Simulation summary

Compound	System	Method	Remark	Ni height above the topmost atoms of the clean surface [Å]	Ni displacement from the ideal lattice site [Å]	Ni–Si NN distance [Å]	q_Bader(Ni) [e]	Maximum host-atom displacement [Å]
Si-terminated (021) surface of C49-TiSi2 containing one Ni-on-Ti point defect at a depth of 4.5 Å	axes a < c < b, Ni relaxes off the site	rev-vdW-DF2	the real surface would probably be partly covered by its own adatoms	-3.70	0.80	2.29	-0.49	0.32